Formula, Symmetry, Case, Method, (001) out-of-plane strain [%]
TiGeO4, I-4m2, -2% (001) biaxial strain, r2SCAN, 2.395